First-principles data

H-terminated Si0.5Ge0.5(100)-(2×1) surface with one H per dimer atom, etch step (*Ge)2(*SiH)GeF + HF(g) → (*Ge)2GeF2 + *SiH2 (HF breaking the Ge-Si dimer bond), 1.22 nm^2 surface supercell by HSE06-D3(BJ)//r2SCAN+rVV10 (remark: not checked against measurements; one random arrangement of the alloy) -> adsorption energy before reaction (negative if bound) -0.41 eV, reaction energy (from the separated reactants to the product) -0.61 eV
silicon (100)-(2×1) surface, dimer dangling bonds each saturated by one H, reaction Si-H* + SiCl4 → Si-SiCl3* + HCl (ligand exchange on a hydrogen-ended surface), periodic surface cell, 1.18 nm² by ωB97M-V//r2SCAN+rVV10 with a CCSD(T) cluster correction (remark: not checked against measurements) -> adsorption energy before reaction (negative if bound) -0.38 eV, reaction energy (from the separated reactants to the separated products) 0.37 eV, reaction energy (from the separated reactants to the adsorbed products, before desorption) 0.20 eV, desorption energy of the gaseous product 0.17 eV